At the PBE0-D3(BJ)//ωB97X-D3(BJ) level, the gas-phase dissociative ionization e⁻ + BCl2(hmds) → BCl(hmds) + Cl⁺ + 2 e⁻ (hmds: bis(trimethylsilyl)amido) (remark: not checked against measurements) shows a 0 K thermochemical limit for the reaction of 17.83 eV.
At the B2GP-PLYP-D3(BJ)//ωB97X-D3(BJ) level, the gas-phase dissociative electron attachment e⁻ + TiPh(OMe)3 → TiPh(OMe)2⁻ + OCH3 (remark: not checked against measurements) shows a 0 K thermochemical limit for the reaction of 4.05 eV.
At the PBE0-D3(BJ)//ωB97X-D3(BJ) level, the gas-phase dissociative electron attachment e⁻ + P(SiMe3)Cl2 → PCl2 + SiMe3⁻ (remark: not checked against measurements) shows a 0 K thermochemical limit for the reaction of 2.09 eV.
At the B2GP-PLYP-D3(BJ)//ωB97X-D3(BJ) level, the gas-phase dissociative electron attachment e⁻ + In(OH)(Me-amd)2 → In(Me-amd)2 + OH⁻ (Me-amd: N,N'-dimethylacetamidinato) (remark: not checked against measurements) shows a 0 K thermochemical limit for the reaction of 2.19 eV.
According to ωB97M-V//ωB97X-D3(BJ), the gas-phase ion-pair formation e⁻ + Te(NEt2)(OH) → Te(NEt2)⁺ + OH⁻ + e⁻ (remark: not checked against measurements; a ground state's spin is unsure; spin-contaminated) has a 0 K thermochemical limit for the reaction of 8.33 eV.
At the CCSD(T)//ωB97X-D3(BJ) level, the gas-phase dissociative ionization e⁻ + SiCl(NMe2)2 → SiCl(NMe2)⁺ + NMe2 + 2 e⁻ (remark: not checked against measurements) shows a 0 K thermochemical limit for the reaction of 10.55 eV.
According to r2SCAN-D4//ωB97X-D3(BJ), the gas-phase dissociative electron attachment e⁻ + SbH2(NHtBu) → SbH(NHtBu) + H⁻ (remark: not checked against measurements) has a 0 K thermochemical limit for the reaction of 1.87 eV.
According to CCSD(T)//ωB97X-D3(BJ), the gas-phase dissociative electron attachment e⁻ + GeMe3(iPr) → GeMe2(iPr)⁻ + CH3 (remark: not checked against measurements) has a 0 K thermochemical limit for the reaction of 2.11 eV.
At the CCSD(T)//ωB97X-D3(BJ) level, the gas-phase dissociative ionization e⁻ + TiCl3(O2CH) → TiCl3⁺ + O2CH + 2 e⁻ (remark: not checked against measurements; some of this molecule's thresholds have a large triples correction) shows a 0 K thermochemical limit for the reaction of 13.18 eV.
According to r2SCAN-D4//ωB97X-D3(BJ), the gas-phase dissociative ionization of the NbF5–pyridine complex to NbF5⁺, free neutral pyridine and 2 electrons (py: pyridine) (remark: not checked against measurements) has a 0 K thermochemical limit for the reaction of 14.49 eV.
According to B2GP-PLYP-D3(BJ)//ωB97X-D3(BJ), the gas-phase ion-pair formation e⁻ + NbF5(NHMe2) → NbF5⁻ + HNMe2⁺ + e⁻ (remark: not checked against measurements) has a 0 K thermochemical limit for the reaction of 7.77 eV.
According to ωB97M-V//ωB97X-D3(BJ), the gas-phase dissociative ionization e⁻ + MgCp(OSiMe3) → Mg(OSiMe3)⁺ (rearranged) + Cp + 2 e⁻ (remark: not checked against measurements) has a 0 K thermochemical limit for the reaction of 10.55 eV.
According to B2GP-PLYP-D3(BJ)//ωB97X-D3(BJ), the gas-phase dissociative ionization e⁻ + GeCl(NMe2) → GeCl + NMe2⁺ (rearranged) + 2 e⁻ (remark: not checked against measurements) has a 0 K thermochemical limit for the reaction of 9.14 eV.
According to B2GP-PLYP-D3(BJ)//ωB97X-D3(BJ), the gas-phase dissociative electron attachment e⁻ + Ni(OH)(hfac) → Ni(OH)⁻ + hfac (hfac: hexafluoroacetylacetonato) (remark: not checked against measurements; a ground state's spin is unsure) has a 0 K thermochemical limit for the reaction of 3.78 eV.
According to B2GP-PLYP-D3(BJ)//ωB97X-D3(BJ), the gas-phase dissociative electron attachment e⁻ + Hf(OMe)4(thf) → Hf(OMe)4⁻ + THF (thf: tetrahydrofuran) (remark: not checked against measurements) has a 0 K thermochemical limit for the reaction of 1.43 eV.
At the B2GP-PLYP-D3(BJ)//ωB97X-D3(BJ) level, the gas-phase dissociative electron attachment e⁻ + SeMe(NEt2) → SeMe + NEt2⁻ (remark: not checked against measurements) shows a 0 K thermochemical limit for the reaction of 1.32 eV.
At the B2GP-PLYP-D3(BJ)//ωB97X-D3(BJ) level, the gas-phase dissociative electron attachment e⁻ + S(OH)(OtBu) → S(OtBu)⁻ + OH (remark: not checked against measurements) shows a 0 K thermochemical limit for the reaction of 1.46 eV.
According to r2SCAN-D4//ωB97X-D3(BJ), the gas-phase ion-pair formation e⁻ + ScCl2(NMe2) → ScCl2⁻ + NMe2⁺ (rearranged) + e⁻ (remark: not checked against measurements) has a 0 K thermochemical limit for the reaction of 8.37 eV.
At the r2SCAN-D4//ωB97X-D3(BJ) level, the gas-phase dissociative electron attachment e⁻ + Pt(NH2)(acac) → Pt(acac)⁻ + NH2 (acac: acetylacetonato) (remark: not checked against measurements) shows a 0 K thermochemical limit for the reaction of 2.43 eV.
At the ωB97M-V//ωB97X-D3(BJ) level, the gas-phase dissociative electron attachment e⁻ + AsH2(hmds) → AsH(hmds) + H⁻ (hmds: bis(trimethylsilyl)amido) (remark: not checked against measurements) shows a 0 K thermochemical limit for the reaction of 2.07 eV.
According to CCSD(T)//ωB97X-D3(BJ), the gas-phase ion-pair dissociation e⁻ + WF2Cl4 → WFCl4⁺ + F⁻ + e⁻ (remark: not checked against measurements; some of this molecule's thresholds have a large triples correction) has a 0 K thermochemical limit for the reaction of 9.21 eV.
At the CCSD(T)//ωB97X-D3(BJ) level, the gas-phase ion-pair formation e⁻ + Hdmamp → dmamp⁺ (rearranged) + H⁻ + e⁻ (parent molecule: 1-dimethylamino-2-methyl-2-propanol, dmamp: 1-dimethylamino-2-methyl-2-propoxyl radical) (remark: not checked against measurements) shows a 0 K thermochemical limit for the reaction of 8.39 eV.
According to PBE0-D3(BJ)//ωB97X-D3(BJ), the gas-phase ion-pair formation e⁻ + Mg(OH)(Me-amd) → Mg(OH)⁺ + Me-amd⁻ + e⁻ (Me-amd: N,N'-dimethylacetamidinato) (remark: not checked against measurements) has a 0 K thermochemical limit for the reaction of 10.10 eV.
According to ωB97M-V//ωB97X-D3(BJ), the gas-phase ion-pair formation e⁻ + Si(OMe)3(acac) → Si(OMe)2(acac)⁺ + OCH3⁻ + e⁻ (acac: acetylacetonato) (remark: not checked against measurements) has a 0 K thermochemical limit for the reaction of 7.05 eV.